When Co3Pd5 intermetallic (P4/mmm) is calculated with EAM (force field), the volume is 14 Å³/atom.